Computed values

We ran HISS on Ba2Cu in I4/mmm and found that its volume is 42.3 Å³ per atom.